Formula  Space group  Method  Heat of formation [eV/atom]
C₆H₁₈Cl₂N₂O₂  P1̄, triclinic  r2SCAN+rVV10  -0.4
BaSrLa₂  P4mm, tetragonal  DFT (r2SCAN)  0.1
Y₂NiIr₃Ge₄  P4̄m2, tetragonal  DFT (r2SCAN)  -0.8
Sr₅Al₉  R3̄m, rhombohedral  DFT (r2SCAN)  -0.3
UGe₃S₆  P2₁/m, monoclinic  r2SCAN+rVV10  -0.7
C₁₆H₁₅N₃O₂  Cc, monoclinic  r2SCAN+rVV10  -0.1
LaMg₂Sn₂  I4/mmm, tetragonal  DFT (r2SCAN)  -0.5
Na4SeS  I41/amd  r2SCAN+rVV10  -1.3
C10H26Cl2N6NiO8  P-1  r2SCAN+rVV10  -0.6
ZrTiNi₂Ge₄  P4mm, tetragonal  DFT (r2SCAN)  -0.5
IrPt₅Zn₆  P2/m, monoclinic  DFT (r2SCAN)  -0.6
In₂GePo  I4̄2d, tetragonal  r2SCAN+rVV10  -0.1